{"formula": "ScTi2Te4 (scandium titanium telluride)", "sg": "C2/m, #12", "xc": "r2SCAN+rVV10", "occupation n_5p per Te atom": 4.6, "DOS-weighted average of E − E_F over occupied Te 5p states [eV]": -3.53}
{"formula": "tetragonal BaBi4Ti4O15", "xc": "r2SCAN", "occupation n_5p per Ba atom": 5.9, "band center ε_5p − E_VBM of occupied Ba states [eV]": -10.06, "occupation n_6s per Bi atom": 1.8, "band center ε_6s − E_VBM of occupied Bi states [eV]": -9.14, "occupation n_6p per Bi atom": 1.3, "band center ε_6p − E_VBM of occupied Bi states [eV]": -4.15}
{"formula": "Y3AgSiS7", "sg": "P63", "xc": "r2SCAN", "occupation n_4d per Ag atom": 9.7, "band center ε_4d − E_VBM of occupied Ag states [eV]": -3.92, "occupation n_4d per Y atom": 1.7, "occupation n_3p per Si atom": 2.2, "occupation n_3p per S atom": 4.7, "band center ε_3p − E_VBM of occupied S states [eV]": -2.50}
{"formula": "Hf2TiNiRh2Al3", "sg": "Amm2, #38", "xc": "r2SCAN", "occupation n_5d per Hf atom": 3.0, "DOS-weighted average of E − E_F over occupied Hf 5d states [eV]": -2.66, "occupation n_3d per Ti atom": 2.8, "DOS-weighted average of E − E_F over occupied Ti 3d states [eV]": -1.97, "occupation n_3d per Ni atom": 8.9, "DOS-weighted average of E − E_F over occupied Ni 3d states [eV]": -2.28}
{"formula": "T1-phase NaNbO3", "sg": "Cmcm", "xc": "r2SCAN", "occupation n_4d per Nb atom": 2.5, "band center ε_4d − E_VBM of occupied Nb states [eV]": -3.75, "occupation n_2p per O atom": 4.9, "band center ε_2p − E_VBM of occupied O states [eV]": -2.25}
{"formula": "PbBiO2Cl", "sg": "Cmcm", "xc": "r2SCAN", "occupation n_6p per Bi atom": 1.4, "band center ε_6p − E_VBM of occupied Bi states [eV]": -3.23, "occupation n_2p per O atom": 4.9, "band center ε_2p − E_VBM of occupied O states [eV]": -2.45, "occupation n_3p per Cl atom": 5.6, "band center ε_3p − E_VBM of occupied Cl states [eV]": -1.80}
{"formula": "Cu2Cr2O7 (copper chromium oxide)", "sg": "C2/c, #15", "xc": "r2SCAN+U", "occupation n_3d per Cu atom": 9.2, "band center ε_3d − E_VBM of occupied Cu states [eV]": -4.10, "occupation n_3d per Cr atom": 3.9, "band center ε_3d − E_VBM of occupied Cr states [eV]": -4.99, "occupation n_2p per O atom": 4.8, "band center ε_2p − E_VBM of occupied O states [eV]": -4.47}
{"formula": "Sr2Ni4Ga3Si (strontium nickel gallium silicide)", "sg": "P-4m2, #115", "xc": "r2SCAN", "occupation n_3d per Ni atom": 8.9, "DOS-weighted average of E − E_F over occupied Ni 3d states [eV]": -1.83, "occupation n_4s per Ga atom": 1.4, "DOS-weighted average of E − E_F over occupied Ga 4s states [eV]": -6.52, "occupation n_4p per Ga atom": 2.5, "DOS-weighted average of E − E_F over occupied Ga 4p states [eV]": -2.61}
{"formula": "RbY2InSe4", "sg": "P-6m2", "xc": "r2SCAN+rVV10", "occupation n_4p per Rb atom": 6.0, "band center ε_4p − E_VBM of occupied Rb states [eV]": -11.39, "occupation n_4d per Y atom": 1.8, "occupation n_5s per In atom": 1.9, "band center ε_5s − E_VBM of occupied In states [eV]": -3.07, "occupation n_5p per In atom": 0.9}
{"formula": "Sc4ZnGeC2", "sg": "P-6m2, #187", "xc": "r2SCAN", "occupation n_3d per Sc atom": 1.8, "occupation n_3d per Zn atom": 10, "DOS-weighted average of E − E_F over occupied Zn 3d states [eV]": -7.12, "occupation n_4s per Ge atom": 1.6, "DOS-weighted average of E − E_F over occupied Ge 4s states [eV]": -8.11, "occupation n_4p per Ge atom": 3.0}
{"formula": "BaInGe2", "sg": "Pnma", "xc": "r2SCAN", "occupation n_5p per Ba atom": 6.0, "DOS-weighted average of E − E_F over occupied Ba 5p states [eV]": -13.73, "occupation n_5s per In atom": 1.3, "DOS-weighted average of E − E_F over occupied In 5s states [eV]": -4.78, "occupation n_5p per In atom": 1.8, "DOS-weighted average of E − E_F over occupied In 5p states [eV]": -3.31}
{"formula": "Ti-Pd-Ag compound TiPd6Ag", "sg": "P4/mmm, #123", "xc": "r2SCAN", "occupation n_3d per Ti atom": 2.6, "DOS-weighted average of E − E_F over occupied Ti 3d states [eV]": -2.49, "occupation n_4d per Pd atom": 9.3, "DOS-weighted average of E − E_F over occupied Pd 4d states [eV]": -2.68, "occupation n_4d per Ag atom": 9.8, "DOS-weighted average of E − E_F over occupied Ag 4d states [eV]": -4.36}
{"formula": "Ba2CaGa2O6 (barium calcium gallium oxide)", "sg": "I4/mmm, #139", "xc": "r2SCAN", "occupation n_5p per Ba atom": 5.8, "band center ε_5p − E_VBM of occupied Ba states [eV]": -10.98, "occupation n_4s per Ga atom": 0.5, "band center ε_4s − E_VBM of occupied Ga states [eV]": -6.02, "occupation n_4p per Ga atom": 0.8, "band center ε_4p − E_VBM of occupied Ga states [eV]": -3.62}
{"formula": "Y-Zn-Al compound YZn3Al", "sg": "I4mm, #107", "xc": "r2SCAN", "occupation n_4d per Y atom": 2.5, "DOS-weighted average of E − E_F over occupied Y 4d states [eV]": -1.91, "occupation n_3d per Zn atom": 9.9, "DOS-weighted average of E − E_F over occupied Zn 3d states [eV]": -7.49, "occupation n_3p per Al atom": 3.2, "DOS-weighted average of E − E_F over occupied Al 3p states [eV]": -2.70}
{"formula": "Li2TiTaIr2Ga2", "sg": "P-4m2", "xc": "r2SCAN", "occupation n_4s per Ga atom": 1.2, "DOS-weighted average of E − E_F over occupied Ga 4s states [eV]": -6.94, "occupation n_4p per Ga atom": 2.7, "DOS-weighted average of E − E_F over occupied Ga 4p states [eV]": -2.82}
{"formula": "Ti2Mn2Co2GeSi", "sg": "P-4m2, #115", "xc": "r2SCAN", "occupation n_3d per Ti atom": 3.0, "band center ε_3d − E_VBM of occupied Ti states [eV]": -2.52, "occupation n_3d per Mn atom": 6.2, "band center ε_3d − E_VBM of occupied Mn states [eV]": -1.41, "occupation n_3d per Co atom": 8.0, "band center ε_3d − E_VBM of occupied Co states [eV]": -2.32}
{"formula": "Pd3ZnSb8 (palladium zinc antimonide)", "sg": "R-3, #148", "xc": "r2SCAN", "occupation n_4d per Pd atom": 9.2, "DOS-weighted average of E − E_F over occupied Pd 4d states [eV]": -3.84, "occupation n_3d per Zn atom": 9.9, "DOS-weighted average of E − E_F over occupied Zn 3d states [eV]": -7.50, "occupation n_5s per Sb atom": 1.8, "DOS-weighted average of E − E_F over occupied Sb 5s states [eV]": -9.23}
{"formula": "TlBa5I5", "sg": "C2/m", "xc": "r2SCAN+rVV10", "occupation n_6s per Tl atom": 1.7, "DOS-weighted average of E − E_F over occupied Tl 6s states [eV]": -5.89, "occupation n_6p per Tl atom": 4.1, "DOS-weighted average of E − E_F over occupied Tl 6p states [eV]": -0.37, "occupation n_5p per Ba atom": 6.0, "DOS-weighted average of E − E_F over occupied Ba 5p states [eV]": -14.84}
{"formula": "Y12Pd6Bi", "sg": "Im-3", "xc": "r2SCAN", "occupation n_4d per Y atom": 2.0, "DOS-weighted average of E − E_F over occupied Y 4d states [eV]": -1.64, "occupation n_4d per Pd atom": 9.2, "DOS-weighted average of E − E_F over occupied Pd 4d states [eV]": -3.66, "occupation n_6s per Bi atom": 1.7, "DOS-weighted average of E − E_F over occupied Bi 6s states [eV]": -11.43}
{"formula": "HgN2I2", "sg": "C2/m, #12", "xc": "r2SCAN+rVV10", "occupation n_5d per Hg atom": 10, "band center ε_5d − E_VBM of occupied Hg states [eV]": -6.19, "occupation n_2p per N atom": 3.0, "band center ε_2p − E_VBM of occupied N states [eV]": -5.64, "occupation n_5p per I atom": 5.4, "band center ε_5p − E_VBM of occupied I states [eV]": -1.62}
{"formula": "TiVTe4", "sg": "C2/m", "xc": "r2SCAN+rVV10", "occupation n_3d per Ti atom": 2.8, "DOS-weighted average of E − E_F over occupied Ti 3d states [eV]": -2.26, "occupation n_3d per V atom": 3.8, "DOS-weighted average of E − E_F over occupied V 3d states [eV]": -1.74, "occupation n_5s per Te atom": 1.8, "DOS-weighted average of E − E_F over occupied Te 5s states [eV]": -11.12}
{"formula": "Ni5AlAs2 (nickel aluminum arsenide)", "sg": "Immm, #71", "xc": "r2SCAN", "occupation n_4p per As atom": 3.7, "DOS-weighted average of E − E_F over occupied As 4p states [eV]": -4.87}
{"formula": "Li4Pt2AlGe (lithium platinum aluminum germanide)", "sg": "P-4m2, #115", "xc": "r2SCAN", "occupation n_5d per Pt atom": 9.2, "DOS-weighted average of E − E_F over occupied Pt 5d states [eV]": -3.57, "occupation n_3p per Al atom": 2.5, "DOS-weighted average of E − E_F over occupied Al 3p states [eV]": -2.93, "occupation n_4s per Ge atom": 1.5, "DOS-weighted average of E − E_F over occupied Ge 4s states [eV]": -9.11}
{"formula": "C16H20Cu2MgN2O22", "sg": "P-1, #2", "xc": "r2SCAN+rVV10", "occupation n_2p per N atom": 1.8, "band center ε_2p − E_VBM of occupied N states [eV]": -7.82, "occupation n_1s per H atom": 0.4, "band center ε_1s − E_VBM of occupied H states [eV]": -6.75, "occupation n_3d per Cu atom": 9.2, "band center ε_3d − E_VBM of occupied Cu states [eV]": -1.88}